Calculated properties

- 3C-SiC [#216], Ba-for-C substitution, defect charge +4, concentration 1e20 cm⁻³, carrier-phonon scattering not included: r2SCAN + T-matrix and Boltzmann transport (remark: this method missed its lab check on dopants that give free carriers) mean phonon-defect scattering rate from the mass change alone (2 THz) 1.8 ns⁻¹, mean phonon-defect scattering rate from the mass change alone (3 THz) 17 ns⁻¹, mean phonon-defect scattering rate from the mass change alone (4 THz) 170 ns⁻¹, mean phonon-defect scattering rate from the mass change alone (6 THz) 230 ns⁻¹, mean phonon-defect scattering rate from the mass change alone (8 THz) 76 ns⁻¹, mean phonon-defect scattering rate from the mass change alone (12 THz) 76 ns⁻¹